Simulation summary

According to rev-vdW-DF2//r²SCAN+rVV10, the reaction O-V(NEtMe)3* → O-V(NEtMe)(NMeCHMe)* + HNEtMe (hydrogen transfer between ligands; following O-H* + V(NEtMe)4 → O-V(NEtMe)3* + HNEtMe; the grafted V is bonded to one O of the surface) on silanol-terminated SiO2(101) in the α-cristobalite structure, αOH = 4.9 OH/nm² (single silanols only) (in-plane supercell area 1.63 nm²) (remark: not checked against measurements) has a forward activation energy of 1.66 eV, a reverse activation energy from the adsorbed products of 0.79 eV and a maximum uphill energy along the full pathway through desorption, from any state to any later one of 1.75 eV.

According to RPBE//r²SCAN+rVV10, the reaction O-H* + SiH(NMe2)3 → O-SiH(NMe2)2* + HNMe2 (first ligand exchange) on Ge(100)-(2×1), with one OH and one H on each dimer, and every OH on the same side of the row (1.28 nm² cell) (remark: r2SCAN+rVV10 missed its lab check on barriers) has a surface reaction barrier from the adsorbed reactant, E_act of 0.77 eV, a transition state energy with respect to the isolated reactants of 1.07 eV, a reverse activation energy from the adsorbed products of 0.98 eV and a maximum uphill energy along the full pathway through desorption, from any state to any later one of 1.07 eV.

At the HSE06-D3(BJ)//r²SCAN+rVV10 level, the etch step (*N)2(*NH)SiCl + Cl2(g) → (*N)(*NH)SiCl2 + *NCl (Cl2 breaking the Si-N back bond (to *N)) on (0001)-oriented β-Si3N4 covered by NH2 and NH species at respective areal densities of 6.0 and 6.0 per nm² (A_cell = 1.50 nm²) (remark: r2SCAN+rVV10 missed its lab check on barriers; a lower path may exist) shows an E(TS) − E(adsorbed reactants) of 3.63 eV, a barrier height relative to the separated reactants of 3.07 eV, an energy barrier for the reverse reaction, starting from an intermediate of 0.77 eV and an overall activation energy (maximum energy increase from any state to any subsequent state) of 3.63 eV.

According to RPBE//r²SCAN+rVV10, the reaction Si(OEt)4 → Si(OEt)3* + OEt* (dissociative adsorption) on bare Si(100)-p(2×2) with buckled dimers (A_cell = 1.18 nm²) (remark: r2SCAN+rVV10 missed its lab check on barriers) has an E(TS) − E(adsorbed reactants) of 0.10 eV, an ETS relative to the separated reactants of 0.32 eV, an energy barrier in the reverse direction of 0.97 eV and an overall activation energy (maximum energy increase from any state to any later state) of 0.32 eV.

At the rev-vdW-DF2//r²SCAN+rVV10 level, the reaction O-H* + Ti(OMe)4 → O-Ti(OMe)3* + MeOH (first ligand exchange) on hydroxylated α-Al2O3(0001) (15.3 bridging OH nm⁻²) (A_cell = 1.37 nm²) (remark: r2SCAN+rVV10 missed its lab check on barriers; a higher saddle may lie on the way) shows an E(TS) − E(adsorbed reactants) of 0.61 eV, an ETS relative to the separated reactants of -0.61 eV, a reverse activation energy relative to the adsorbed products of 0.77 eV and a maximum rise in energy from any state to a later one on the full reaction and desorption profile of 0.75 eV.